First-principles data

Cs2NiH4 (I4/mmm), (100) surface, 6.1 Å film; hybrid DFT (HSE06); E_surf: 0.17 J m⁻²
L12 USn3, (111) surface, 10.5 Å film; MACE-MPA-0 (machine-learned potential) (remark: not the ground state); E_surf: 0.69 J m⁻²
ZrNbO4 (C2/m), (001) surface, 19.2 Å film; hybrid DFT (HSE06) (remark: doubtful: it includes the strain energy of another functional's geometry); E_surf: 0.81 J m⁻²
Nb4VGe3 (I4/mcm), (101) surface, 11.2 Å film; DFT-PBEsol; E_surf: 2.22 J m⁻²
RhNi3 (I4/mmm), (100) surface, 5.3 Å film; DFT (r2SCAN) (remark: doubtful: it includes the strain energy of another functional's geometry); E_surf: 2.48 J m⁻²
Pd2Ni3 (R-3m), (10-11) surface, 9.0 Å film; r2SCAN+rVV10 (remark: doubtful: it includes the strain energy of another functional's geometry); E_surf: 2.15 J m⁻²
ordered Mg0.2Cd0.4Hg0.4Te (R3m), (11-20) surface, 6.9 Å film; hybrid DFT (HSE06); E_surf: 0.23 J m⁻²
Hf2Fe3Sn (P6_3/mmc), (10-10) surface, 8.8 Å film; PET-OMat-S (machine-learned potential); E_surf: 2.24 J m⁻²
ordered Ba0.5Sr1.5Zn (P4mm), (110) surface, 8.3 Å film; DFT-PBEsol; E_surf: 0.50 J m⁻²
Hf4Zr2CN5 (C2/m), (010) surface, 14.5 Å film; SOGGA (remark: doubtful: it includes the strain energy of another functional's geometry); E_surf: 3.16 J m⁻²
Ga2AsSb (I-42d), (110) surface, 4.2 Å film; hybrid DFT (HSE06); E_surf: 0.46 J m⁻²
Y4Sc3 (I4/mmm), (101) surface, 10.2 Å film; hybrid DFT (HSE06) (remark: doubtful: it includes the strain energy of another functional's geometry); E_surf: 1.07 J m⁻²
TaPd8 (I4/mmm), (100) surface, 8.2 Å film; PET-MAD-S 1.6 (machine-learned potential); E_surf: 1.90 J m⁻²
AgInSeTe (Cc), (010) surface, 13.3 Å film; PET-MAD-S 1.6 (machine-learned potential); E_surf: 0.29 J m⁻²
Zr5Se4 (I4/m), (110) surface, 14.6 Å film; hybrid DFT (HSE06) (remark: doubtful: it includes the strain energy of another functional's geometry); E_surf: 0.53 J m⁻²
BaMn2Bi2 (I4/mmm), (100) surface, 4.5 Å film; MACE-MPA-0 (machine-learned potential) (remark: not the ground state); E_surf: 0.49 J m⁻²